With rVV10, we obtain for Sb2SSeTe (R3m) (biaxially strained by -0.75% in the (0001) plane) a theoretical direct band gap of 0.564 eV.
With PBE, we obtain for TeMoO6 (P4/mmm) (keeping the WMoO6 lattice) an average nearest-neighbour interatomic distance of 1.909 Å and an average nearest-neighbor distance at the 6-coordinate Te site of 1.918 Å.
With GFN1-xTB (tight binding), we obtain for the titanium sulfide Ti5S8 (C2/m) (biaxially strained by -1.2% in the (001) plane) (remark: doubtful: it relaxed to a cell whose proportions differ from the given one's by over 8%) a DOS within ~0.4 eV of EF of 1.539 states/eV per atom, a total energy per atom referenced to zero strain of 1.580 meV per atom and a mean in-plane stress (negative in compression) of -1.672 GPa.
With r2SCAN+D3(BJ), we obtain for In3GaTe2Se2 (P3m1) an a-axis lattice constant of 4.104 Å, a unit-cell parameter c of 17.23 Å, a crystal density of 5.466 g/cc, an average nearest-neighbour interatomic distance of 2.684 Å, a minimum first-shell distance around Te of 2.795 Å and a d_max from Te to its first coordination shell of 2.797 Å.
Calculations on the lead niobium titanium oxide Pb2NbTiO6 (P4/mmm) (biaxially strained by +2.4% in the (110) plane) with PBE (remark: doubtful: the k-mesh, or the interpolation on it, may be too coarse) yield a DOS within ~0.2 eV of EF of 0.237 states/eV per atom.
As measured, ZrSiO4 (phase not stated) has an electronic permittivity of 3.8 (refractive index squared) and a refractive index of 1.96 (mean index). As measured, ZrSiO4 (zircon, I41/amd) has a size of the birefringence of 0.06 (single crystal, high zircon (non-metamict)). With PBEsol, we obtain for ZrSiO4 (P4/nbm) a softest optical mode frequency at q = 0 (negative if unstable) of 169.3 cm⁻¹, an average electronic part of the relative permittivity of 4.735, a n_avg (long-wavelength limit, mean over directions) of 2.176 and a birefringence (ne − no) of -0.076.
Calculations on Cu3PSb (Pmm2) with PBE yield a volume per atom of 17 Å³/atom.
Calculations on intermetallic PdNi5Sn2 (Pmm2) (applied [100]–[010] shear of +6.75%) with PBEsol yield a theoretical band gap of 0.0 eV.
Calculations on the lead germanide PbGe3 (P3m1) with SevenNet-l3i5 (machine-learned potential) yield a compression modulus of 50 GPa.
With PBEsol, we obtain for the gallium oxide Ga2O3 (R-3) (+1.2% strain applied along the [0001] axis) a total energy per atom referenced to zero strain of 0.978 meV per atom and a longitudinal stress in uniaxial tension (+) or compression (−) of 2.669 GPa.
Calculations on the cesium lanthanum zirconium oxide CsLaZr2O6 (Amm2) (-1% strain applied along the [010] axis) with r2SCAN yield a hole effective mass mh* harmonically averaged over directions of 1.399 mₑ, a total energy per atom referenced to zero strain of 1.043 meV per atom and a longitudinal stress in uniaxial tension (+) or compression (−) of -2.283 GPa.
Calculations on CuAu-ordered Ga0.5Al0.5As (P-4m2) with PET-OMAD-S (machine-learned potential) yield a compression modulus of 65 GPa.
With PBE, we obtain for intermetallic Ta3Al5 (Pmmm) ((010) in-plane biaxial strain of +2.4%, no out-of-plane cell relaxation) a DOS within ~0.2 eV of EF of 0.505 states/eV per atom, a total energy per atom referenced to zero strain of 17.99 meV per atom and a mean in-plane stress (negative in compression) of 6.950 GPa.
Calculations on the hafnium vanadium selenide HfVSe4 (P4/mmm) with PBE+rVV10L yield a theoretical band gap of 0.0 eV.
With PBEsol, we obtain for LiFeSbO4 (Pnma) (remark: not the ground state) a heat of formation of -1.4 eV atom⁻¹.
With PBEsol, we obtain for SnWO5 (Pmc21) (+3% biaxial strain in the (100) plane) a volume per atom of 18 Å³/atom.
Experiment gives Mo (Im-3m) a shear modulus of 116 GPa (bcc), a Young's modulus of 325 GPa (bcc, 298 K), a C11 of 460 GPa (bcc, single crystal, 298 K) and a C12 of 176 GPa (bcc, single crystal, 298 K). Calculations on Mo (Im-3m) with optB88-vdW yield a DOS within ~0.2 eV of EF of 0.653 states/eV per atom, an average Fermi velocity of 7.718 10⁵ m/s, a shear modulus (VRH average) of 114.2 GPa, a Young's modulus E in the Hill approximation of 299.2 GPa, a c11 of 459.2 GPa and a c12 of 165.3 GPa.
Calculations on PtPdNi2Ge4 (Pm) (+3% shear strain between [100] and [010]) with SevenNet-0 (machine-learned potential) yield a total energy per atom referenced to zero strain of 1.833 meV per atom and a tangential stress of 1.297 GPa.
Calculations on pyrite-type ZnSe2 (-1% strain applied along the [110] axis) with PBE+D4 yield a theoretical direct band gap of 0.803 eV.
With r2SCAN, we obtain for ordered W0.5Mo0.5 (Cmme) (remark: without LO-TO splitting) a highest phonon wavenumber at q = 0 (without LO–TO splitting) of 257 cm⁻¹.
With PBEsol, we obtain for ordered Al0.5In0.5N (P4/mmm) a hole effective mass mh* harmonically averaged over directions of 0.410 mₑ.
With HSE03, we obtain for NiP2O6 (P-31m) (remark: not the ground state) a magnetic moment of 0.2 μ_B/atom.
Calculations on TiCo6Si2Ge4 (P-6m2) with MACE-MPA-0 (machine-learned potential) (remark: without LO-TO splitting) yield a highest phonon wavenumber at q = 0 (without LO–TO splitting) of 396 cm⁻¹.
With MACE-MPA-0 (machine-learned potential), we obtain for a 2D sheet of C (-0.5% in-plane uniaxial strain perpendicular to the shortest lattice vector) a total energy per atom referenced to zero strain of 0.576 meV per atom and a 2D uniaxial stress σ (positive in tension) of -1.424 N/m.